{"compound": "AuAgTe2", "space_group": "P4/mmm", "method": "DFT (r2SCAN)", "ε2 at 3 eV excluding the intraband (Drude) term": 13, "ε2 at 5 eV excluding the intraband (Drude) term": 5.2}